compound	symmetry	functional	orientationally averaged effective hole mass (harmonic average) [mₑ]
NaClF6	R-3m, rhombohedral	r²SCAN	3.756